First-principles data

formula & space group & system & method & total (electronic + ionic) dielectric constant \\
\hline
K2 Pt1 S2 & Immm & +1% equibiaxial strain in (010) & DFT-r2SCAN & 8.7 \\